* SbOF (P2₁/c): HSE06@PBE computed band gap 3.99 eV
* Sc2In3GaN6 (Cm), +2.4% biaxial strain in the (001) plane: LDA computed band gap 0.83 eV
* ZrHf₂S₆ (Immm): WC computed band gap 0.00 eV
* half-Heusler BiCuMg, ε_biax = +1.5% in the (110) plane: r2SCAN computed band gap 0.00 eV
* Ga₄Pt₄YLa (P4mm), ε_biax = +2% in the (001) plane, all other strains zero: PBE computed band gap 0.00 eV
* AlB₂N₃ (Cmc2₁): HSE06+D3(BJ) computed band gap 5.53 eV
* Sn₂MoTaS₈ (Pmm2), ε_biax = +1% in the (010) plane: r2SCAN computed band gap 0.00 eV
* ordered Ta₀.₅Nb₀.₅O₂ (I4₁md): RPBE computed band gap 0.00 eV